Calculated properties

When the etch step (*O)2SiCl2 + HCl(g) → (*O)SiCl3 + *OH (HCl breaking the Si-O back bond; once the site has reacted with 1 HCl) on (101) surface of α-cristobalite SiO2 with 4.9 chlorine atoms per square nanometer (A_cell = 1.63 nm²) is calculated with r2SCAN+rVV10, the vacuum-aligned HOMO level of the starting slab is -8.29 eV, the pre-reaction lowest unoccupied energy level of the slab with respect to vacuum is -1.85 eV and the difference in outward supercell dipole between the transition state and the starting surface (TS minus surface) is -0.13 e Å.